Ni2Pd3PtFe2 (Pmm2) | PBEsol | net spin moment: 1.14 μ_B/atom
MnKP (P4/nmm) | PBE (remark: not the ground state) | net spin moment: 0.55 μ_B/atom
PtTe2 (P-3m1) | PBE+D3(BJ) | N(E) within ~0.2 eV of EF: 0.417 states/eV per atom | Hill shear modulus: 43.12 GPa | aggregate Young's modulus Y (VRH): 108.5 GPa | elastic stiffness constant C11: 167.9 GPa | elastic stiffness constant C12: 54.53 GPa | elastic stiffness constant C13: 47.76 GPa
Mo3WTe8 (Pmm2), +2% biaxial strain in the (010) plane | r²SCAN+rVV10 | volume: 26.6 Å3/atom